First-principles data

Crystal	Symmetry	Case	Method	Remark	Result
magnesium heptaboride	Imma	Ag in an interstitial position (Ag(i))	a hydrogen-like model (on r²SCAN's band mass)	a hydrogen-like estimate	EC − ED 0.01 eV; deepest defect level measured from the nearest band edge 0.01 eV
Ge3TeS2	P3m1	-	DFT (r2SCAN)	-	electron DOS mass 0.85 m_e; hole DOS mass 1.16 m_e; r2SCAN-calculated average mh* 0.31 m_e; minimum CB to CB+1 separation ΔE_min around the CBM 0.43 eV; electron effective mass in the lightest direction 0.13 m_e; electron effective mass in the heaviest direction 0.34 m_e
Zr2AlSi	Amm2	(001) surface, sites: 1	RPA, on RPBE's structures	-	E_ads(H) from the RPA -0.54 eV
Mg16Hf7MoO32	C2/m	-	hybrid DFT (HSE06)	-	theoretical E_gap 2.23 eV
Mg8Sn8Sb15F	C2	-	HSEsol	-	average volume per atom 32.3 Å^3/atom
Cu7Zn4Ge	P-1	-	r²SCAN+rVV10	-	elongation of the crystal's equilibrium form 1.04; flatness of the equilibrium crystal habit 1.04; average surface energy γ_avg of the Wulff particle 1.448 J m⁻²; energy of formation of a 5 nm nanocrystal 0.094 eV/atom; Wulff shape sphericity Ψ 0.92
BaPd(NO2)4·H2O	P21/c	-	DFT (r2SCAN)	-	net magnetization 0.00 μB per atom
Ne63Ag	Fm-3m	-	rev-vdW-DF2	-	theoretical E_gap 0.69 eV
sulvanite-type copper tantalum telluride	-	-	r²SCAN+rVV10	-	bulk modulus K 38 GPa
ErCuPb	P63mc	(10-12) surface, another cut	DFT (r2SCAN)	-	surface energy γ 1.18 J m⁻²
ordered Hg0.5Cd0.5Te	P-4m2	P in an interstitial position (P(i))	the study of a defect (r²SCAN+rVV10, against HSE06's band edges)	-	E_f(defect) at EF = (EV + EC)/2 for the most favorable chemical potentials 2.38 eV; interstitial E_f at EF = Eg/2 (elemental chemical potential) 2.38 eV
PrTeI	Pmmn	Li in an interstitial position (Li(i))	r²SCAN+rVV10, against HSE06's band edges	4f levels left out	EC − ED 0.06 eV; deepest defect level measured from the nearest band edge 0.06 eV